Computed values

At the ωB97X-D3(BJ) level, the transition state of the gas-phase ligand metathesis of SiHCl₂CH₂CH₃ with Zn(C₂H₅)₂ yielding SiHCl(CH₂CH₃)₂ and Zn(C₂H₅)Cl (singlet PES) shows a d(Zn–Cl) of the forming bond of 2.56 Å and a forming-bond Zn-Cl Mayer BO of 0.31.
According to RPBE//rev-vdW-DF2, loss of one H atom from adsorbed CH₂CHCC to the surface, forming CHCHCC* and H*, on Al-terminated Ni₂Al₃(101̄1) (remark: not checked against measurements) has a Δ_rE for separately adsorbed species of 0.24 eV.
According to r²SCAN+rVV10, a rearranged hydroxyl-terminated (OH) hexagonal La₂O₃(0001) slab in which Br atoms replace 10.0 OH groups per nm² (1.20 nm² supercell) (remark: a rebuilt layer, which a real surface needn't reach) has a mean net Bader charge before modification, lifted surface La atoms bonded to 3 added Br atoms of 2.12 e, a ⟨q_Bader⟩ after modification, lifted surface La bonded to 3 added Br of 2.09 e, a mean intact La–O back-bond length prior to modification for a raised surface La atom that binds 3 added Br of 2.561 Å and a mean intact La–O back-bond length after modification for a raised surface La atom bound to 3 added Br of 2.307 Å.
At the PBEsol ΔSCF on r²SCAN+rVV10 geometries level, a surface O atom (bonded to Si, and to Hf of the adsorbate; 0.4 Å below the adsorbate-free surface's top heavy atom) beside the adsorbed product of the step O-Hf(NEtMe)3* + O → O-HfO(NEtMe)2* + NEtMe (earlier: Hf(NEtMe)4 binds at O-H and loses NEtMe as HNEtMe) on (101) face of alpha-cristobalite SiO₂ carrying 4.9 hydroxyls per square nanometre as single silanols (surface coverage 0.61 nm⁻²) (remark: its lab check passed, but had no case like this; the product may have lower forms) shows a binding energy E_b of the oxygen 1s level with respect to the vacuum level of the surface without adsorbates (calibrated to one measured line) of 536.65 eV and a binding energy offset of the oxygen 1s photoemission peak from the substrate's own peak of -1.29 eV.
According to r²SCAN, an O atom (bonded to 4 Zn; 3.08 Å from the defect) at an O vacancy holding two H (charge +2; as one H on metal and a hydroxyl; the missing O was bonded to 1 In and 2 Zn; nearest metals Zn at 1.9 Å, Zn at 2.0 Å, In at 2.2 Å, Zn at 2.7 Å and Zn at 3.1 Å) in amorphous indium gallium zinc oxide with an atomic ratio of In:Ga:Zn = 5:1:6 (remark: not checked against measurements; a learned potential made the glass; without the cell's charged background, about 0.2 eV higher per unit of positive charge; with the core hole its sign may differ) has an initial-state O 1s core-level shift (CLS) from the mean O binding energy in the defect-free film of 0.05 eV and a ΔE_B(O 1s, initial state) with respect to the same site in the defect-free cell of -0.01 eV.
At the r²SCAN level, the 17 O atoms (those within 4 Å of the defect) at an O vacancy with one H 2.9 Å away (charge -1; as H on metal; the missing O was bonded to 4 Zn; the metals nearest to the vacant site are Zn at 1.5 Å, Zn at 1.6 Å, Zn at 1.8 Å, Zn at 2.3 Å and Zn at 3.2 Å) in non-crystalline In-Zn oxide of metal composition In:Zn = 1:2 (remark: not checked against measurements; a learned potential made the glass; it may ionize in a larger cell; metals trap two of the electrons, and in HSE06 such forms are almost never as stable as charge +1; without the cell's charged background, about 0.2 eV higher per unit of positive charge) shows an average initial-state O 1s core-level binding energy shift relative to the same atoms in the defect-free structure of -0.10 eV.
At the r²SCAN+rVV10 level, the etch step *OH + *OH → *O + H2O(g) (H2O forming from OH and a neighbouring OH; once the site has reacted with 2 HF) on bare (110)-oriented rutile GeO₂ surface (cell area 1.07 nm²) (remark: not checked against measurements; other bonds change too; sensitive to the slab's thickness; the initial surface may have a lower form) shows a reaction energy (to the separated products, at the best site found) of 2.08 eV.
According to r²SCAN+rVV10, the band of the Si-O stretch of O bonded to Si and two Zr (mixed with the skeletal bend at Si bonded to three C and O; one mode per cell) at the reacting site after the step SiMe3(NMe2) → SiMe3* + NMe2* on clean (1̄11) surface of ZrO₂ in the monoclinic phase (1.3 nm² surface cell) (remark: not checked against measurements; the product may have lower forms) has an infrared intensity per cell for polarization perpendicular to the surface of 190 km/mol.
According to r²SCAN+rVV10, a freestanding (001)-oriented tetragonal HfO₂ (P42/nmc) thin film with a thickness of 4 cation layers (indexing cell: 3.6 × 3.6 × 5.2 Å, in-plane lattice: relaxed, reference area: as cut, surfaces: bare) (remark: not checked against measurements; the film left that phase as it relaxed, and what it became depends on the search) has a higher eigenvalue of the in-plane strain tensor relative to bulk, positive for tension of 8.62 %.
At the GGA-PBEsol level, the SnS-type SnSe monolayer (at -1% biaxial strain, in a form that is relaxed from a start with the two planes slid opposite ways, and the metals close together between the chalcogens, on the polar form's lattice) (remark: not checked against measurements; it has no polar well) shows a relative energy (polar phase set to zero) of 321.98 meV per 4-atom cell.
At the PBEsol on HSE06 geometries level, C on O's site next to Zn on Ga's site in beta-Ga2O3 (C2/m) (charge 0, spin 1/2, on the Ga site with 4 O at a mean 1.84 Å and the O site with 3 Ga at a mean 1.87 Å, about C1 symmetry, nucleus: Ga with 4 O at 1.80 to 2.00 Å, 2.8 Å from the atom with the most spin) (remark: the isotropic part lacks core polarization) shows an A_iso(⁶⁹Ga) of 103 MHz and a ⁶⁹Ga anisotropic hyperfine parameter b (A∥ = a + 2b) of 7.23 MHz.
According to HSE, V_Ga near the Al₂O₃/In₀.₅Ga₀.₅As(110) interface (9.1 Å into the In₀.₅Ga₀.₅As from interface 2, lower (110) In₀.₅Ga₀.₅As surface against Al₂O₃, 4 As nearest neighbours) (remark: one site in one model) has a total spin magnetization in charge state -3 of 0.00 Bohr magnetons and a shortest distance between As atoms on opposite sides of the vacancy, charge state -3 of 3.51 Å.
According to RPBE, substitutional Mo on the Cu site at the coincidence-site interface of Al-terminated θ-CuAl₂(001) and O-terminated α-quartz SiO₂(0001) (1 solute per 1.08 nm², 3:5 surface unit cell match, twist angle 15°, SiO₂ strain 3.5% and -0.4%) (remark: the same calculation in r2SCAN missed its lab check; an idealized interface, with no sites tried inside the SiO2; the partner has distorted; the conductor would break within itself first; the fracture surfaces are metastable; the bare oxygen-rich face may have a lower form) has a Rice-Wang embrittlement energy per solute atom, signed negative for embrittlers and positive for cohesion enhancers, solute ending up on the CuAl₂ fracture surface of 0.60 eV.
According to r²SCAN+rVV10, a rearranged form of amorphous Al2O3 with OH, after replacing 0.9 OH per nm² by F (1.11 nm² cell) (remark: a rebuilt layer, which a real surface needn't reach; one patch of a glass that a learned potential made) has a broken backbonds per supercell of 1.
According to RPBE//rev-vdW-DF2, the reaction Ir(C2H4)2(acac)* → Ir(C2H4)(acac)* + C2H4* on Ir(111) precovered with 6.2 CH3 per nm² (1.61 nm² cell, acac: acetylacetonate) (remark: a lower path may have been missed; no saddle was found on the path) has a barrier along the proposed path, relative to the gas-phase reactant of 4.93 eV.
At the RPBE//rev-vdW-DF2 level, the Cl adatom on CH₂CHCH₂-precovered, Si-terminated NiSi₂(111) (5.2 CH₂CHCH₂ per nm²) (supercell area of 1.15 nm²) (remark: the same calculation in rev-vdW-DF2 missed its lab check on clean surfaces; the surface itself rearranges; the layer has a lower arrangement that the search missed; the search may have missed a lower arrangement of the layer) shows an adsorption energy E_ads (negative = bound) of -2.80 eV and an E_ads − E_ads(clean surface), positive if weaker of 0.41 eV.
At the r²SCAN+rVV10 on rescaled r²SCAN geometries level, interstitial C in Ta4N3 (I4/mmm) (most stable site, C next to 6 Ta, C taken from CH4 with release of H2) (remark: not checked against measurements) shows a solution energy without ZPE correction of 0.80 eV and a solution energy including r2SCAN zero-point energy of 0.25 eV.
At the r²SCAN level, ruthenium monosilicide (RuSi) (Pm3̄m) (fully relaxed (112)[1̄1̄1] shear deformation) (remark: this method missed its lab check; in r2SCAN an instability sets in before the peak) shows an ideal shear strength (first maximum of the true stress) of 19.1 GPa and a normalized ideal shear strength τ_max/G of 0.149.
According to HSE, yttrium-doped Hf₀.₂₅Zr₀.₇₅O₂ in the polar Pca2_1 phase, Y on 6.25% of cation sites with compensating V_O on 1.56% of O sites (cell and ions relaxed to zero stress, single Zr₂₃Hf₇Y₂O₆₃ SQS cell, single-domain state, 1 along the long axis, 3 along P measured from the fluorite phase) (remark: not checked against measurements) has a piezoelectric strain coefficient d33 of -1.4 pm/V, a piezoelectric strain coefficient d31 of -3.3 pm/V, a piezoelectric strain coefficient d32 of -2.4 pm/V, a piezoelectric strain coefficient d15 of -3.4 pm/V, a piezoelectric strain coefficient d24 of 6.9 pm/V and an effective piezoelectric coefficient d33,f of a clamped film along c of -3.08 pm/V.
At the rev-vdW-DF2 level, Si₂H₆* → SiH₃SiH₂* + H* on Co/Si-terminated CoSi(100) with 3.4 preadsorbed CO per nm² (supercell area of 1.17 nm²) (remark: this method missed its lab check on clean surfaces' barriers; no saddle was found on the path; the clean surface's value is doubtful; the top lies below the separated reactants or products) shows a difference in the proposed energy profile's maximum, precovered minus clean surface, with the gas phase as energy zero of -0.28 eV.
At the HISS level, a missing nitrogen atom near the interface of Al₀.₅Ga₀.₅N coherently grown on GaN(0001) (interface 1: Ga-polar GaN(0001) in contact with Al₀.₅Ga₀.₅N, site 6.0 Å into Al₀.₅Ga₀.₅N with 2 Al and 2 Ga neighbours) (remark: one site in one model; a metastable level in HSE06; the same calculation in HSE06 missed its lab check) shows a trap energy E_T − E_V for the +3/+2 transition, with respect to the GaN valence band of 1.21 eV and a trap energy E_T − E_V for the +2/+1 transition, with respect to the GaN valence band of 1.06 eV.
At the RPBE on r²SCAN geometries level, bismuth replacing titanium (Bi_Ti) in Ti₂AlN (P6₃/mmc) (remark: not checked against measurements) shows a defect formation energy of dissolved Bi, chemical potentials fixed by bulk Bi and bulk Ti of 4.61 eV.
At the rev-vdW-DF2 level, NH₂ on Mo(321) in the presence of preadsorbed Cp (2.4 × 10¹⁴ cm⁻²) (supercell area of 1.67 nm²) (remark: this method missed its lab check on clean surfaces; the layer rearranges into a lower form than its reference) shows a ΔE_f [NH₃(g)/H₂(g) reference] of -1.39 eV.
At the HSE level, interstitial nickel (Niᵢ) in ordered Ga₀.₂₅Al₀.₇₅P (P4̄3m) (atomically ordered alloy) (remark: a lower state may be missing; this method missed its lab check on levels) shows an E_ZPL (electron capture, initial charge +1) of 1.20 eV, a reorganisation energy λ for electron capture by a centre of charge +1 of 0.18 eV, a mean phonon energy ħω for electron capture at q = +1 of 38 meV, a lower limit of the Huang-Rhys parameter for electron capture at q = +1 of 4.8, a classical barrier for nonradiative electron capture in the +1 charge state of 1.41 eV and a peak emission energy E_em for electron capture at charge +1 (if radiative) of 1.02 eV.